First-principles data

Calculations on a gamma-selenium dioxide(101) slab with r²SCAN+rVV10 (remark: perhaps lowered by a distortion) yield a γ_surf of 0.6 J/m2.
Calculations on Hf2Zr2CN3 (R-3m) with r2SCAN yield a bulk elastic modulus of 263 GPa.